Calculations on Sn substituting for Al (9-fold site) in Al5 La3 Ni1 in No. 157 (substituted fraction x = 1/15) with BEEF-vdW yield a N(E) within ~0.4 eV of E_F of 0.682 states/eV per atom. With r2SCAN, we obtain for Au substituting for Ag (site 2 of 5) in Ag10 La1 Sr1 in No. 47 (substituted fraction x = 1/20) a N(E) within ~0.4 eV of E_F of 0.476 states/eV per atom. With LDA, we obtain for V substituting for Al in Co2FeAl in Fm-3m (25% V) a N(E) within ~0.4 eV of E_F of 1.086 states/eV per atom, a near-E_F spin polarization of -48.47 %, a total spin magnetic moment of the cell of 19.33 Bohr magnetons and a maximum site-projected spin moment of 2.684 Bohr magnetons. Calculations on the neutral C vacancy (next to 6 Ta) in As2 C2 Hf1 Ta3 in No. 156 (periodic cell with 32 atoms) with PBEsol yield a N(E) within ~0.4 eV of E_F of 0.321 states/eV per atom. With r2SCAN, we obtain for the neutral Co vacancy in Co2 Rh7 in No. 162 (periodic cell with 27 atoms) (remark: not the ground state) a N(E) within ~0.4 eV of E_F of 1.268 states/eV per atom, a near-E_F spin polarization of -5.52 %, a total spin magnetic moment of the cell of 21.15 Bohr magnetons and a maximum site-projected spin moment of 2.276 Bohr magnetons. Calculations on Al2 N6 Ti5 V3 in No. 156 with HSE12+SOC yield a N(E) within ~0.4 eV of E_F of 0.284 states/eV per atom. With PBEsol, we obtain for a neutral O interstitial in Hf2GaBi3 in P-4m2 (24-atom cell) a N(E) within ~0.4 eV of E_F of 0.445 states/eV per atom. With r2SCAN, we obtain for La1 Mg2 Si2 in No. 139 a N(E) within ~0.4 eV of E_F of 0.413 states/eV per atom. With r²SCAN-L, we obtain for Br substituting for S in Sc4As2SeS in P2/m (1 in 4) a N(E) within ~0.4 eV of E_F of 0.463 states/eV per atom. Calculations on Co2 Si4 Zr3 in No. 12 with r²SCAN+rVV10 yield a N(E) within ~0.4 eV of E_F of 0.562 states/eV per atom. With r2SCAN, we obtain for In substituting for Au (8-fold site) in Au3 Nb1 Zr4 in No. 123 (substituted fraction x = 1/12) a N(E) within ~0.4 eV of E_F of 1.037 states/eV per atom. Calculations on Co2 Ga1 Zr2 in No. 12 with PBEsol (remark: doubtful: it relaxed to a cell whose proportions differ from the given one's by over 8%) yield a N(E) within ~0.4 eV of E_F of 0.963 states/eV per atom.